DFT results

compound & space group & theory & result \\
\hline
orthorhombic La$_{2}$Zr$_{2}$O$_{7}$ & Cmc2$_{1}$ & r2SCAN shifted to the HSE06 gap & refractive index n along [100] at λ = 589 nm 2.08; refractive index for 589 nm light polarised parallel to the b-axis 2.06; index of refraction along c at a wavelength of 589 nm 2.05 \\
orthorhombic K$_{3}$Ga$_{2}$(PO$_{4}$)$_{3}$ & Pna2$_{1}$ & r2SCAN shifted to the HSE06 gap & refractive index n along [100] at λ = 589 nm 1.54; refractive index for 589 nm light polarised parallel to the b-axis 1.54; index of refraction along c at a wavelength of 589 nm 1.53 \\
monoclinic Ca$_{3}$PbBr$_{6}$Cl$_{2}$ & C2/m & r2SCAN shifted to the HSE06 gap + SOC & refractive index (589 nm, 22° from c) 1.92; principal refractive index at 589 nm (18° from a) 1.97; refractive index for 589 nm light polarised parallel to the b-axis 1.97 \\
orthorhombic Ca$_{7}$HfN$_{6}$ & Ibam & r2SCAN shifted to the HSE06 gap & refractive index n along [100] at λ = 589 nm 2.52; refractive index for 589 nm light polarised parallel to the b-axis 2.49; index of refraction along c at a wavelength of 589 nm 2.47 \\
triclinic Li$_{2}$NbS$_{3}$ & P-1 & r2SCAN shifted to the HSE06 gap & RI at 589 nm (vibration direction 27° from b) 2.60; refractive index (589 nm, 31° from c) 2.81; refractive index (589 nm, 59° from c) 3.29 \\
PtS2 & Pbca & r2SCAN+rVV10 shifted to the HSE06 gap & refractive index n along [100] at λ = 589 nm 3.56; refractive index for 589 nm light polarised parallel to the b-axis 3.49; index of refraction along c at a wavelength of 589 nm 2.55 \\
monoclinic NaPbBiO$_{3}$ & P2$_{1}$/m & r2SCAN+rVV10 shifted to the HSE06 gap & refractive index (589 nm, 28° from c) 2.28; principal refractive index at 589 nm (37° from a) 2.41; refractive index for 589 nm light polarised parallel to the b-axis 2.52 \\
trigonal Cs$_{3}$SrCu$_{2}$Br$_{9}$ & P-3m1 & r2SCAN+rVV10 shifted to the HSE06 gap & refractive index at 589 nm (E ⊥ c) 1.14; index of refraction along c at a wavelength of 589 nm 1.72 \\
monoclinic CsAuS$_{3}$ & C2/c & r2SCAN+rVV10 shifted to the HSE06 gap & refractive index for 589 nm light polarised parallel to the b-axis 2.25; refractive index (589 nm, 5° from c) 2.31; refractive index at 589 nm nearly normal to the bc plane 2.63 \\
NaLiMoBr6 & P-31c & r2SCAN+U+rVV10 shifted to the HSE06 gap & refractive index at 589 nm (E ⊥ c) 1.93; index of refraction along c at a wavelength of 589 nm 2.00 \\
apatite-type NaSr$_{3}$Gd(PO$_{4}$)$_{3}$F & - & r2SCAN shifted to the HSE06 gap & refractive index at 589 nm (E ⊥ c) 1.63; index of refraction along c at a wavelength of 589 nm 1.62 \\
monoclinic LaAlSe$_{2}$ & Pm & r2SCAN shifted to the HSE06 gap & refractive index for 589 nm light polarised parallel to the b-axis 4.06; refractive index n along [100] at λ = 589 nm 4.42; refractive index at 589 nm normal to the ab plane 4.54 \\
C6H16F2N2O6SU & P-1, #2 & r2SCAN+rVV10 shifted to the HSE06 gap & principal refractive index at 589 nm (38° from a) 1.60; RI at 589 nm (vibration direction 23° from b) 1.61; refractive index (589 nm, 24° from c) 1.67 \\
trigonal NaSrScF$_{6}$ & P-31c & r2SCAN shifted to the HSE06 gap & refractive index at 589 nm (E ⊥ c) 1.43; index of refraction along c at a wavelength of 589 nm 1.42 \\
monoclinic TlHgRu$_{2}$O$_{8}$ & C2/m & r2SCAN shifted to the HSE06 gap & principal refractive index at 589 nm (12° from a) 2.08; refractive index (589 nm, 23° from c) 2.38; refractive index for 589 nm light polarised parallel to the b-axis 2.91 \\
monoclinic Ca$_{2}$Cd$_{2}$As$_{3}$ & C2/m & r2SCAN shifted to the HSE06 gap & refractive index for 589 nm light polarised parallel to the b-axis 3.72; principal refractive index at 589 nm (4° from a) 3.83; index of refraction at 589 nm almost perpendicular to the ab-plane 4.27 \\
orthorhombic Na$_{2}$CuAlAs$_{2}$ & Ibam & r2SCAN shifted to the HSE06 gap & refractive index n along [100] at λ = 589 nm 3.56; refractive index for 589 nm light polarised parallel to the b-axis 3.36; index of refraction along c at a wavelength of 589 nm 3.72 \\
tetragonal Li$_{2}$MgTiO$_{4}$ & I-4m2 & r2SCAN shifted to the HSE06 gap & refractive index at 589 nm (E ⊥ c) 2.04; index of refraction along c at a wavelength of 589 nm 2.16 \\
RbNaPtH6 & P312 & r2SCAN shifted to the HSE06 gap & refractive index at 589 nm (E ⊥ c) 1.75; index of refraction along c at a wavelength of 589 nm 1.76 \\
triclinic TlZrPS$_{5}$ & P-1 & r2SCAN+rVV10 shifted to the HSE06 gap & principal refractive index at 589 nm (12° from a) 2.52; refractive index (589 nm, 22° from c) 2.64; RI (λ = 589 nm, close to the ac-plane normal) 2.73 \\
monoclinic Rb$_{3}$LaY$_{2}$S$_{6}$ & C2/m & r2SCAN+rVV10 shifted to the HSE06 gap & refractive index at 589 nm normal to the ab plane 2.15; refractive index for 589 nm light polarised parallel to the b-axis 2.26; refractive index n along [100] at λ = 589 nm 2.26 \\
monoclinic LiTlHgS$_{2}$ & C2/m & r2SCAN+rVV10 shifted to the HSE06 gap & refractive index (589 nm, 8° from c) 2.77; refractive index at 589 nm nearly normal to the bc plane 3.09; refractive index for 589 nm light polarised parallel to the b-axis 3.23 \\
trigonal RaSr$_{2}$Po$_{3}$ & P-3m1 & r2SCAN+rVV10 shifted to the HSE06 gap & refractive index at 589 nm (E ⊥ c) 2.85; index of refraction along c at a wavelength of 589 nm 2.89 \\
BaYMgNbO6 & P1 & r2SCAN shifted to the HSE06 gap & RI at 589 nm (vibration direction 60° from b) 2.08; refractive index (589 nm, 23° from c) 2.10; principal refractive index at 589 nm (30° from a) 2.11 \\